{"compound": "Sr₃Ga₂O₆", "space_group": "I4/mmm, no. 139", "system": "(001) face", "method": "DFT-r2SCAN", "remark": "on (001), O next to Sr, H to O", "energy of H2O's fragments side by side in the try's functional [eV]": -0.66}